DFT results

| Compound | Space group | Case | Theory | Remark | Result |
|---|---|---|---|---|---|
| Ni2MnFe(110) | P4/mmm, no. 123 | 3.7 Å film | DFT-PBE | doubtful | magnetic moment 2.04 Bohr magnetons per atom |
| GeSi2C2Sn | Cm, no. 8 | Sb_{Si} defect, 1 in 10 | MACE-MPA-0 (machine-learned potential) | - | energy of substitution 2.19 eV |
| WMoS4 | Pmma | sheet, 2 layers | PBE0@PBE | - | electron affinity χ 3.48 eV |
| YPtCu4 | F-43m, no. 216 | neutral Cu_{Y} defect, 24-atom cell | PBE+rVV10L | - | D(E) averaged from about 0.4 eV below to about 0.4 eV above EF 0.419 states/eV per atom |